First-principles data

B2 MoTa by r2SCAN (remark: doubtful: it includes the strain energy of another functional's geometry) → alloy formation energy referenced to the Im-3m phases of molybdenum and tantalum -196.2 meV/atom